First-principles data

At the r2SCAN with HSE06 band edges level, the WGe2/ZnSe(001) interface (remark: this method failed a lab check: a barrier's change between two contacts on one III–V crystal; this method failed a lab check: a barrier's change between two nitrides or other such compounds on Si or Ge) shows an electron Schottky barrier of 1.19 eV and a hole Schottky barrier of 1.10 eV.